{"compound": "Cs4ZnCl6", "space_group": "No. 229", "system": "S replacing Cl, 1 of 18 replaced", "method": "PBEsol", "cell parameter a [Å]": 9.616, "average distance from the impurity site to its closest neighbour [Å]": 2.292, "change in cell volume per atom [%]": 0.334}
{"compound": "platinum ditelluride", "system": "vanadium replacing Pt in a sheet, 1 of 12 replaced", "method": "PBE", "cell parameter a [Å]": 3.986, "z_max − z_min of the atomic positions [Å]": 2.949, "average bond length at the dopant site (6 nearest neighbors) [Å]": 2.754, "areal strain based on area per atom [%]": -1.398}
{"compound": "Cs2HgS2", "space_group": "No. 14", "method": "PBEsol", "cell parameter a [Å]": 4.523, "length of lattice vector b [Å]": 10.10, "unit-cell parameter c [Å]": 7.918}
{"compound": "MnNi3", "system": "slab model of the (111) surface, roughly 8 angstroms thick", "method": "PBEsol", "cell parameter a [Å]": 4.956, "mean nearest-neighbor separation [Å]": 2.446, "z_max − z_min of the atomic positions [Å]": 6.205}